When Ni<sub>6</sub>OF<sub>11</sub> [Pm] is calculated with r2SCAN+U, the average net Bader charge per Ni atom is 1.51 e, the average net Bader charge per O atom is -0.77 e and the average net Bader charge per F atom is -0.75 e. When PdTmGe [Imm2] is calculated with DFT (r2SCAN), the volume is 18.7 A^3/atom. We ran DFT (r2SCAN) on Sc<sub>8</sub>Ge<sub>3</sub>PTe<sub>4</sub> [R-3m] (remark: metallic, and in good metals electrons carry most of the heat) and found that its bulk modulus divided by modulus of rigidity is 1.52, its longitudinal elastic wave velocity (v<sub>l</sub>) is 5.29 km s⁻¹, its shear sound velocity is 3.13 km s⁻¹, its mean sound velocity v<sub>m</sub> is 3.47 km s⁻¹, its Debye temperature is 363 K and its minimum lattice thermal conductivity κ<sub>min</sub> is 0.79 W m⁻¹ K⁻¹. We ran DFT (r2SCAN) on Ga<sub>2</sub>YSb [P4/mmm] and found that its antimony electric field gradient (V<sub>zz</sub>) is 12.6 ×10²¹ V/m², its EFG asymmetry (Sb) is 0.00, its magnitude of C<sub>Q</sub>(Sb) is 166 MHz and its highest nuclear quadrupole resonance frequency of antimony is 49.8 MHz. When C<sub>14</sub>H<sub>19</sub>NO<sub>4</sub>S [P2<sub>1</sub>] is calculated with r2SCAN+rVV10, the CBM effective mass is 5.40 m_0. When Co<sub>2</sub>Mn<sub>3</sub>FeP<sub>6</sub>O<sub>24</sub> [P1] is calculated with r2SCAN+U, the ⟨V<sub>Bader</sub>⟩(Co) is 10.7 Å^3, the ⟨V<sub>Bader</sub>⟩(Mn) is 6.9 Å^3, the ⟨V<sub>Bader</sub>⟩(Fe) is 7.4 Å^3, the ⟨V<sub>Bader</sub>⟩(P) is 2.8 Å^3 and the ⟨V<sub>Bader</sub>⟩(O) is 14.7 Å^3. We ran DFT (r2SCAN) on In<sub>2</sub>CdIrRb [P4/mmm] and found that its density of states at the Fermi level is 0.19 per eV per atom. We ran DFT (r2SCAN) on Zr4InSi [P4/mcc] and found that its electron occupation of the 3p subshell per silicon atom is 3.0 and its silicon 3p band centre (filled states only, Fermi level at zero) is -2.78 eV.